First-principles data

ordered Ta0.25Nb0.75S2 [P2/m] | SevenNet-0 (machine-learned potential) (remark: without LO-TO splitting) | highest-frequency Γ mode without LO–TO splitting: 423 cm⁻¹
MgP2S6Sn, sheet, -0.8% biaxial strain in its plane | DFT (PBEsol) | average electron effective mass: 0.68 m₀
ordered W0.25Mo0.75O2 [P-6m2], -1% uniaxial strain along [1-100] | DFT-LDA | theoretical band gap Eg: 0.6 eV
NbTi3Si2Ge2 [Pmmm], +0.75% uniaxial strain along [001] | DFT (PBE) | lattice parameter along the a axis: 3.626 angstrom | unit cell dimension b: 4.588 angstrom | unit-cell parameter c: 7.590 angstrom | ρ_calc: 5.760 g/cm³ | average nearest-neighbor distance: 2.617 angstrom | shortest Ge–neighbor distance in the first coordination shell: 2.619 angstrom
δ-molybdenum mononitride [P63mc], -2% biaxial strain in the (0001) plane | DFT (PBEsol) | density of states within about 0.4 eV of the Fermi energy: 0.420 states/eV per atom | average in-plane normal stress (+ tensile, − compressive): -14.20 GPa
AlCu2GaO4 [P-3m1], +1% biaxial strain in the (0001) plane | r2SCAN meta-GGA (remark: without LO-TO splitting) | highest-frequency Γ mode without LO–TO splitting: 786 cm⁻¹
Cd2Zn3S4Te [R3m] | PW91 | formation energy from the elements: -0.6 eV atom⁻¹
MgZnO2 [P3m1], -3% uniaxial strain along [0001] | PBE+D3(BJ) | V/N: 12 Å^3/atom